r2SCAN+rVV10 gives BaO in the rock-salt structure with Mg occupying 2 of the 16 Ba sites in the cell (stress-free monoclinic Cm structure, one SQS configuration) (remark: not checked against measurements) an average Mg bond length of 1.962 Å, a shortest Mg–ligand distance of 1.948 Å, a CN_eff(Mg) of 3, a max. Mg displacement from ideal site of 1.06 Å, an average Ba bond length of 2.725 Å and a shortest Ba–ligand distance of 2.497 Å.